DFT results

We ran ωB97M-V without VV10//ωB97X-D3(BJ) on gaseous Te(SH)2 (name: bis(sulfanyl)tellurium) and found that its μ is 0.49 D. We ran r2SCAN with HSE06 band edges on W on Ta's site in ferroelectric LiTaO3 in R3c (remark: a further charge may be stable) and found that its q_max (stable charge states) is 1 e and its lowest stable charge state is -2 e. When the gas-phase abstraction NiCl2 + H → NiCl + HCl is calculated with ωB97X-D3(BJ), the entropy of activation at 298 K and 1 bar (doublet pathway, from separated reactants) is -92.3 J/(mol K) and the vibrational zero-point component of Δ‡H on the doublet PES referenced to the separated reactants is 12.5 kJ/mol. When randomly placed Ru atoms on Al sites in RuAl in Pm-3m (6.1 per 100 lattice sites, or 12% of the Al sites) is calculated with GGA-PBEsol, the smallest nearest-neighbour separation between aluminum atoms is 2.87 Å, the minimum interatomic distance r_min for Al-Ru pairs is 2.49 Å and the smallest nearest-neighbour separation between ruthenium atoms is 2.49 Å. When the gas-phase dissociative electron attachment e⁻ + Zr(MeCp)(OMe) → Zr(MeCp)⁻ + OCH3 is calculated with PBE0-D3(BJ)//ωB97X-D3(BJ) (remark: not checked against measurements), the thermodynamic threshold energy at 0 K is 4.33 eV. We ran GGA-PBEsol on w-Al0.67Sc0.33N with 6.25% Ti and 2.08% compensating vacancies on the cation sublattice (stress-free, one quasi-random Al28Sc16Ti3N48 cell, uniform polarization reversal through the layered hexagonal structure) (remark: not checked against measurements) and found that its barrier height for polarization switching is 19.5 meV per formula unit, its reaction energy of polarization switching, E_final − E_initial, without dopant rearrangement is 9.9 meV per formula unit and its spontaneous polarization P_s (half the switched charge along c) is 81.8 μC/cm². When a single gas-phase pair of neutral Kr and Lu atoms (lowest electronic state found, relative to the separate atoms) is calculated with scalar-relativistic r2SCAN (remark: not checked against measurements), the potential energy of interaction with the atoms 2.4 Å apart is 1.382 eV, the potential energy of interaction with the atoms 2.6 Å apart is 0.745 eV, the potential energy of interaction with the atoms 2.8 Å apart is 0.410 eV, the potential energy of interaction with the atoms 3 Å apart is 0.230 eV, the potential energy of interaction with the atoms 3.25 Å apart is 0.111 eV and the potential energy of interaction with the atoms 3.5 Å apart is 0.049 eV. We ran r2SCAN+rVV10 on Be-Sn co-doped h-BN-like GaN (16.7% Be, 16.7% Sn of cation sites), constrained to be planar (stress-free, one quasi-random Ga32Be8Sn8N48 cell) and found that its average AIM (Bader) charge of Ga is 1.68 e, its average AIM (Bader) charge of Be is 1.74 e, its average AIM (Bader) charge of Sn is 2.12 e and its average AIM (Bader) charge of N is -1.76 e. When S trapped at a vacancy of Ni in NiAl in Pm-3m (S next to 8 Al and 6 Ni) is calculated with r²SCAN (remark: rough, from a coarse k-mesh), the relaxation volume is 6.5 Å³. When ZnEt2 adsorbed on Mo(110), with half a layer of O in threefold hollows (2×1) (coverage 0.89 per nm², intact) is calculated with r2SCAN+rVV10 (remark: at best metastable, as a reacted form is lower in r2SCAN+rVV10), the adsorbate charge state from Bader charge analysis (net charge, electron gain negative) is -0.01 e and the adsorption-induced work function change is -0.55 eV. When free-standing 2H-WSe2 monolayer with an adsorbed B atom is calculated with dielectric-dependent range-separated hybrid r2SCAN (remark: a further charge may be stable), the upper end of the range of stable charges is 1 e and the most negative stable charge state is -1 e. We ran r2SCAN ΔSCF on r2SCAN+rVV10 geometries on a surface Ru atom (bonded to 9 Ru, and to Cl of the adsorbate; level with the adsorbate-free surface's top heavy atom; one of 3 alike) beside reacted ClF3 (split into Cl (on Ru) and 3 × F (on Ru)) on pristine Ru(0001) (coverage 0.99 per nm²) (remark: its lab check passed, but had no case like this; other products may be lower) and found that its ruthenium 3d5/2 electron binding energy below the Fermi level after calibration against a single experimental peak is 279.74 eV, its XPS chemical shift of Ru 3d5/2 from the substrate component is -0.26 eV, its Ru 3d5/2 XPS shift due to initial-state effects, measured from the substrate's own peak is -0.21 eV and its relaxation contribution to the Ru 3d5/2 chemical shift with respect to the substrate peak is -0.05 eV. When the F-loss channel forming NbCl2⁻ in DEA to gaseous NbFCl2 is calculated with B2GP-PLYP-D3(BJ)//ωB97X-D3(BJ) (remark: not checked against measurements; a ground state's spin is unsure), the thermodynamic threshold energy at 0 K is 4.51 eV. When the elementary step CHOH* → COH* + H* at the Al/Sc-terminated (111) surface of Al3Sc is calculated with harmonic transition-state theory on RPBE//rev-vdW-DF2, the log10 of the forward rate constant in s⁻¹ at 200 °C is 1.3, the log10 of the forward rate constant in s⁻¹ at 300 °C is 3.5, the log10 of the forward rate constant in s⁻¹ at 400 °C is 5.0 and the common logarithm of the rate constant of the back reaction in s⁻¹ per site, at 300 °C and unit coverages is 8.2. When a Zn atom (neighbours O at 1.86, 1.87 and 2.04 Å; nearest metal Zn at 3.18 Å; 3.69 Å from the defect) at interstitial H (charge +1; as a hydroxyl; nearest metals Zn at 2.4 Å, Zn at 2.4 Å, In at 2.7 Å, In at 2.7 Å and In at 2.7 Å) in low-density amorphous InGaZnO4 (5.24 g/cm³) is calculated with LAK ΔSCF on r2SCAN geometries (remark: not checked against measurements; a learned potential made the glass; without the cell's charged background, about 0.2 eV higher per unit of positive charge), the ΔBE(Zn 2p) relative to the Zn mean in the defect-free film is 0.31 eV. When CH3F adsorbed on Al/Ir-terminated IrAl(110) is calculated with rev-vdW-DF2, the adsorption-induced change in zero-point energy is 0.03 eV, the sum of net atomic Bader charges over the adsorbate is -0.09 e, the ΔWF on adsorption, 1.02 nm² per adsorbate is -0.75 eV and the harmonic ν_max of the adsorbate is 3082 cm⁻¹. When an O atom (in C2H5O3Zn; bonded to 2 O) of the adsorbed product of the step O-ZnEt* + O3 → O-Zn(OOOEt)* (earlier: ZnEt2 binds at O-H and loses Et as C2H6) on hydroxylated wurtzite ZnO(0001), with 5.6 bridging OH per nm² (coverage 0.92 per nm²) is calculated with r2SCAN ΔSCF on r2SCAN+rVV10 geometries (remark: its lab check passed, but had no case like this; the slab has an unscreened polarization field; the slab's own field lowers the top's lines by roughly 0.2 eV against the substrate's; the product may have lower forms; less sure, as electrons probably drifted into a level that the hole pulls down), the O 1s core-level binding energy (CLBE, from the surface's pre-adsorption vacuum level, aligned to one measured peak) is 537.17 eV and the XPS chemical shift of O 1s from the substrate component is 3.90 eV. We ran transition-state theory on ωB97M-V//r2SCAN+rVV10 on the reaction O-[C3H9Si]* + MoOF4 → O-MoOF3* + [C3H9Si]F at a full inhibitor layer of (dimethylamino)trimethylsilane (bound by SiMe3(NMe2) + H* → SiC3H9* + C2H7N; 2.8 per nm²), less one molecule per cell, on amorphous SiO2 with 4.1 OH/nm² (1.45 nm² cell, gas at 10 Pa) (remark: not checked against measurements; one patch of a glass that a learned potential made; the slab has a lower form; with estimated vibrations) and found that its log10 of the net rate per site in s⁻¹ at 250 °C, ignoring competing reactions is -7.3, its log10 of the net rate per site in s⁻¹ at 400 °C, ignoring competing reactions is -5.6 and its log10 of the net rate per site in s⁻¹ at 550 °C, ignoring competing reactions is -4.6. When a F_i center in cubic BAs (charge -1, no free-carrier scattering, 1e20 defects/cm³) is calculated with PBEsol (partly with r2SCAN force constants) + T-matrix and Boltzmann transport (remark: the same calculation in r2SCAN missed its lab check on dopants that give free carriers), the lattice thermal conductivity κ_L at 300 K with the defect modeled as a massless force-constant perturbation is 319 W/mK. We ran ωB97M-V//ωB97X-D3(BJ) on gaseous PH2(NEt2) (name: (diethylamino)phosphine) and found that its N 2p character of the orbital vacated on vertical ionization is 67 %, its H 1s character of the orbital vacated on vertical ionization is 18 %, its C 2p character of the orbital vacated on vertical ionization is 10 % and its r_rms (ionized orbital, vertical ionization) is 1.6 Å. When the Si-Ge hydrolysis step in acidic wet etching of SiGe (modeled by the Si(GeH3)(OH)2-GeH3 cluster) with aqueous H3O⁺ (3 further explicit waters, etchant at 1 mol/L, an alternative to the lowest path found, associative path) is calculated with LC-ωPBE-D3(BJ)/SMD//B3LYP-D4 (remark: this method missed its lab check; a structure keeps a stray imaginary mode; probably too high, as the hydronium must stay beside the bond; ωB97M-V's barriers for Ge and SiGe are far above those from measured etch rates), the overall free-energy barrier ΔG‡ (25 °C, largest climb from the reactants or any earlier minimum) is 149.7 kJ/mol. When Co vacancy in CoSi2 in Fm-3m is calculated with RPBE (remark: the same calculation in r2SCAN missed its lab check on diffusion in compounds), the effective defect formation energy in the stoichiometric compound at 300 °C is 0.75 eV. We ran r2SCAN on HSE06 geometries on B on Si's site next to interstitial H in beta-Si3N4 in P63/m (charge -1, spin 1/2, about C1 symmetry, nucleus: N with 1 B at 1.62 Å and 2 Si at 1.73 Å, 2.35 Å from the atom with the most spin) (remark: this charge is never the stable one; in a test radical the isotropic part was over 25% off the all-electron value) and found that its isotropic part of the nitrogen-14 hyperfine tensor is 8.74 MHz and its ¹⁴N dipolar HFCC A_dip (A∥ = A_iso + 2A_dip) is 4.56 MHz. When the product complex of the gas-phase ligand exchange Al(CH3)2Cl + AlH3 → AlH(CH3)Cl + AlH2(CH3) (singlet) is calculated with ωB97X-D3(BJ), the Al-C bond distance (bond that forms during the reaction) is 1.94 Å and the MBO(Al–C) for the bond formed during the reaction is 1.12. When N on Si's site in zinc-blende SiGe in F-43m (an ordered alloy, charge 0, spin 1/2, about Td symmetry, nucleus: Ge with 4 Si at 2.40 to 2.43 Å, 4.1 Å from the atom with the most spin, mean of 12 alike) is calculated with DD-PBE0 on HSE06 geometries (remark: the isotropic part lacks core polarization), the isotropic hyperfine coupling A_iso of the ⁷³Ge nucleus is -9.51 MHz and the anisotropic ⁷³Ge hyperfine coupling constant b (A∥ = a + 2b) is -0.46 MHz. We ran ωB97M-V/SMD//B3LYP-D4 on Si-O bond breaking by HF(aq) plus H3O⁺(aq) in SiO2 modeled as a SiF3-OSi(OH)3 cluster (3 further explicit waters, etchant at 1 mol/L, its parts already together, associative path) (remark: this method missed its lab check) and found that its electronic energy of the entrance-channel complex relative to the separated-reactant asymptote is -48.8 kJ/mol, its TS1 electronic energy relative to the free reactants (Si-F bond forms) is -37.8 kJ/mol, its electronic energy of adduct IM1 with respect to the separated reactants is -70.3 kJ/mol, its ΔE_el(TS2, Si–O formation) vs. separated reactants is -42.4 kJ/mol, its E_elec rel. to isolated reactants (2nd intermediate, adduct) is -65.4 kJ/mol and its third-step (H transfer) transition-state electronic energy relative to the reactants at infinite separation is -53.3 kJ/mol. When Mo(CO)6 adsorbed on a full inhibitor layer of methanethiol (bound by MeSH → CH3S* + ½ H2; 8.1 per nm²) on bare W(110) surface (1.48 nm² cell) is calculated with optB88-vdW//r2SCAN+rVV10 (remark: not checked against measurements), the adsorption energy of the intact molecule, negative when bound is -0.52 eV. When the Cu-B pair (Cu on Al's site and interstitial B) in Al in Fm-3m (108-site supercell, 3.59 Å apart, sharing 3 host neighbours, B beside 6 Al) is calculated with PBEsol on rescaled r2SCAN geometries (remark: not checked against measurements; takes r2SCAN's k-mesh correction, which is too large for this functional; may not be converged with the k-mesh), the pair binding energy (positive when binding is favorable) is 0.059 eV. When amorphous In-Ga-Zn oxide (In:Ga:Zn = 3:1:1) (defect-free, quenched sample 1) is calculated with HSE06 ΔSCF on r2SCAN geometries (remark: such values missed their lab check; a learned potential made the glass), the Δ[E_B(O 1s) − E_B(In 3d)] (mean binding energies, relative to crystalline In2O3) is -0.05 eV, the change in mean [BE(O 1s) − BE(Ga 2p)] vs. crystalline β-Ga2O3 is -0.34 eV and the Δ[E_B(O 1s) − E_B(Zn 2p)] (mean binding energies, relative to crystalline ZnO) is -0.31 eV. When a C atom (bonded to 3 H and N; one of 2 alike) of intact adsorbed HNMe2 on clean (100)-oriented MgO surface (coverage 0.71 per nm²) is calculated with r2SCAN+rVV10, the minimum C–H bond length is 1.09 Å, the largest bond length d(C–H) is 1.10 Å, the internuclear distance of the carbon-nitrogen bond is 1.46 Å and the height relative to the topmost heavy atom of the surface before adsorption is 3.0 Å. When LaAl4 in I4/mmm (r2SCAN structure) is calculated with GGA-PBEsol, the ρλ along the a axis at constant λ is 14.6 ×10⁻¹⁶ Ω m², the product of bulk resistivity and electron mean free path for current along c, with constant mean free path is 10.7 ×10⁻¹⁶ Ω m² and the resistivity-mean free path product ρλ in the constant-λ approximation (from the orientationally averaged conductivity) is 13.0 ×10⁻¹⁶ Ω m². When an O atom (bonded to 3 Al at 1.79 to 1.82 Å; 4.4 Å from the defect's centre; 0.8 Å into the amorphous Al2O3 from the interface) at an O vacancy (charge 0; 5.1 Å into the amorphous Al2O3 from the interface) in a stack of amorphous InGaZnO4 capped with amorphous Al2O3 is calculated with r2SCAN ΔSCF on HSE06 geometries (remark: atoms' shifts narrowly missed their lab check; one small model of the interface; the band offset between the layers probably has the wrong sign), the O 1s BE shift (reference: mean peak position inside the amorphous InGaZnO4, defect absent) is 0.64 eV.